rev-vdW-DF2 on r2SCAN+rVV10 geometries run on a-SiBCN containing 8 at.% H (Si28B24N54C8H10 cell), reaction B-C + H2 → B-H + H-C of one molecule with one B-C bond, at one 1.42 Å bond picked for a low product, with the attacked B bonded to 1 N and 1 C, and the leaving C to 1 B and 2 Si at angles of 117° and 125° to the bond (remark: barely checked against measurements; the glass is a bond-switching model; other bonds change too; this glass's gap and easiest reactions may be those of defects; probably about 0.2 eV too low, to judge by coupled cluster on molecules; the attacked bond doesn't fully break) finished: ΔE‡ (relative to the separated gas molecule and glass) = 1.18 eV, barrier height from the molecule's lowest-energy configuration adjacent to the bond = 1.38 eV
LAK + Boltzmann transport with a constant relaxation time run on TaIrSi (tantalum iridium silicide) [Pnma], DFT-r2SCAN optimised structure, b_0 < a_0 < c_0 (remark: the same calculation in r2SCAN missed its lab check on Hall coefficients for a constant mean free path; a component's sign depends on the scattering that is assumed) finished: weak-field ordinary Hall coefficient at 295 K with the magnetic field along the a axis = -8.45 ×10⁻¹⁰ m³/C, weak-field ordinary Hall coefficient at 295 K with the magnetic field along the b axis = -1.44 ×10⁻¹⁰ m³/C, weak-field ordinary Hall constant at 295 K for a c-axis field (positive if hole-like) = -20.0 ×10⁻¹⁰ m³/C, ordinary Hall coefficient R_0 in the weak-field limit at 295 K, averaged over directions (negative for electron-like carriers) = -9.97 ×10⁻¹⁰ m³/C